SiO₂(101) surface (α-cristobalite) bearing 4.9 OH/nm² as single silanols, reaction O-Fe(C5H5)* + O3 → O-Fe(C5H5O3)* (oxidant's insertion; following O-H* + FeCp2 → O-Fe(C5H5)* + CpH; the grafted Fe is bonded to one O and one OH of the surface), 1.63 nm² slab cell by transition-state theory on rev-vdW-DF2//r2SCAN+rVV10 (remark: not checked against measurements; a barrierless path may exist; one determinant describes ozone poorly) → log10(k/s⁻¹) from an intermediate at 100 °C 8.1, log10(k/s⁻¹) from an intermediate at 200 °C 8.9, log10(k/s⁻¹) from an intermediate at 300 °C 9.5, log10(k/s⁻¹) from an intermediate at 400 °C 9.8